Computed values

Within r2SCAN, a dilute Sc solute in Ni3Sn4 [C2/m] (remark: it replaces Sn; with a chemical potential of 0.0 eV for the replaced atom) is found to have a heat of solution from its element of -1.08 eV. tetragonal Sn$_{5}$SrBa$_{4}$O$_{15}$(001) surface [P4/mmm] (top layer BaO, then SnO$_{2}$, BaO, SnO$_{2}$ and SrO and, on the other side, top layer SnO$_{2}$, then BaO, SnO$_{2}$, BaO, SnO$_{2}$ and SrO) was studied in r2SCAN, where its mean surface energy equals 1.20 J/m², its filled surface states above valence top equals 0.21 eV, its empty surface states below conduction bottom equals 0.80 eV and its mean tensile surface stress averaged over directions equals 2.2 N/m. rhombohedral WCrF$_{6}$(11$\bar{2}$0) surface [R$\bar{3}$] (top layer F, then F and F) was studied in r²SCAN+U, where its surface energy equals 0.83 J/m2. Within r²SCAN+U, the (11-1) surface of alpha-NiMoO4 [C2/m] (ending in 2 O over O, from the bulk band edges) is found to have an electron affinity of 3.96 eV. Within r2SCAN, monoclinic In$_{2}$Cu$_{2}$SeS$_{3}$(001) surface [C2] (top layer Cu, then S and, on the other side, top layer S, then In) is found to have a mean surface energy of 0.50 J/m² and a mean tensile surface stress averaged over directions of -0.1 N/m. Within r2SCAN, the (211) surface of LuCu2O4 [I41/a] (ending in O over LuO2 and, on the other side, ending in Cu over O) is found to have a mean surface energy of 1.39 J/m² and a mean tensile surface stress averaged over directions of 2.6 N/m. Within r²SCAN+rVV10 with HSE06 band edges, a vacancy on the Mg sublattice (VMg) in chalcopyrite MgGeSb$_{2}$ (remark: further charges may be stable) is found to have a zero phonon line (electron capture at charge 0) of 0.75 eV and a relaxation energy (electron capture at charge 0) of 0.76 eV. monoclinic Ni$_{2}$Co$_{3}$Fe$_{2}$(001) surface [C2/m] (top layer half a plane of Co, then Fe) was studied in r2SCAN, where its work function equals 4.04 eV. Within r2SCAN, a neutral V vacancy in SrV2O6 [Pnma] (site 4c at 0.24 0.25 0.41, V-rich) is found to have a formation energy of 11.01 eV. Zn on Ga's site in In2GaF5 [C2/c] (in the growth that favours it most) was studied in r²SCAN+rVV10 with HSE06 band edges (remark: further charges may be stable), where its formation energy with Fermi level at valence band top (charge 0) equals 0.86 eV and its formation energy with Fermi level at valence band top (charge -1) equals 1.90 eV. rhombohedral LaCaPS(11$\bar{2}$0) surface [R3m] (top layer LaCaPS, then LaCaPS) was studied in r²SCAN+rVV10, where its surface energy equals 1.26 J/m2. Within HSE06, interstitial H in monoclinic ZrO2 [P21/c] is found to have a transition level above valence band (+1/-1) of 4.00 eV and a transition level below conduction band (+1/-1) of 1.20 eV. A random alloy of LuNi0.75Fe0.25O3 [Pnma] was studied in r²SCAN+U, where its formation energy equals -2.56 eV/atom. monoclinic Ni$_{3}$P$_{2}$(001) surface [C2/m] (top layer NiP, then Ni) was studied in r2SCAN, where its tensile surface stress averaged over directions equals 1.5 N/m. Within r²SCAN+rVV10 with HSE06 band edges, a Sc-on-Y antisite (ScY) in monoclinic ScYRb$_{2}$Te$_{4}$ [P2/m] (in the growth that favours it most) is found to have a formation energy with Fermi level in mid gap of -0.04 eV. A disordered solid solution of SiSSe [Ibam] was studied in r²SCAN+rVV10, where its volume equals 26.3 Å³/atom.